Calculated properties

Compound	Symmetry	Theory	Remark	Result
AgAuZnSiTe4	I-4	DFT-HSE06	-	mh* (harmonic average over directions) 0.170 m_e; energy of mixing ΔE_mix (reference states: Au2ZnSiTe4 and Ag2ZnSiTe4, both in space group I-42m) 0.836 meV atom⁻¹
Ga5Al3P8	R3m	DFT-r2SCAN	-	mh* (harmonic average over directions) 0.329 m_e
Al2SSe2	Cm	DFT-PBEsol	-	mh* (harmonic average over directions) 0.801 m_e; polycrystalline shear modulus in the Voigt-Reuss-Hill approximation 20.00 GPa; E_VRH 49.65 GPa; Poisson's ratio (Voigt–Reuss–Hill average) 0.241; polycrystalline P-wave velocity 4.115 km/s
Li2BaP2	I4/mmm	DFT-r2SCAN	-	mh* (harmonic average over directions) 0.500 m_e
SrSnSe2	Cm	DFT-r2SCAN	-	mh* (harmonic average over directions) 0.155 m_e
Sr4ZnCuO6	C2/m	TASK	doubtful	mh* (harmonic average over directions) 2.048 m_e
HfPtSi	F-43m	DFT (LDA)	-	mh* (harmonic average over directions) 0.451 m_e; polycrystalline shear modulus in the Voigt-Reuss-Hill approximation 72.84 GPa; E_VRH 193.0 GPa; C11 255.5 GPa; C12 147.4 GPa
InAl4Sb5	I-4m2	EV93	-	mh* (harmonic average over directions) 0.191 m_e
NaLiRaSnSe4	I-4	DFT-PBEsol	-	mh* (harmonic average over directions) 1.176 m_e; polycrystalline shear modulus in the Voigt-Reuss-Hill approximation 14.68 GPa; E_VRH 38.09 GPa; highest phonon frequency at q = 0 for the cell used in the calculation 337.7 cm⁻¹; energy of mixing ΔE_mix (reference states: Li2RaSnSe4 and Na2RaSnSe4, both in space group I-42m) -10.21 meV atom⁻¹; Poisson's ratio (Voigt–Reuss–Hill average) 0.297
Na3AgCl3Br	Pm-3m	DFT-PBEsol	doubtful	mh* (harmonic average over directions) 0.764 m_e
Li4OCl2	I4/mmm	DFT (LDA)	doubtful	mh* (harmonic average over directions) 1.640 m_e
CaB2HfO6	R-3c	AM05	-	mh* (harmonic average over directions) 2.045 m_e